Computed values

GeGaSbSe, gold on the germanium site (Au(Ge)) in a sheet, site fraction 1/9 | r2SCAN+D3(BJ)-ATM (remark: doubtful) | vacuum work function: 4.90 eV
trigonal Sc3Pd2Cu(10-10) surface (No. 164), 8.0 Å slab | GGA-PBEsol | vacuum work function: 3.44 eV